First-principles data

[DFT (LDA)] RbK3Zn2As2H2 (Pm, #6), uniaxial [001] strain of -2.4%: theoretical smallest direct gap = 1.769 eV
[PET-OMat-S (machine-learned potential)] SrAl2Sb2 (R-3m): E_f = -0.4 eV per atom
[hybrid DFT (HSE06)] VHfTaC3 (Imm2, #44): theoretical VBM–CBM gap = 0.0 eV
[r²SCAN+rVV10] TiRh2Al3 (P4/mmm, #123), +0.75% (001) biaxial strain: volume per atom = 14 Å3/atom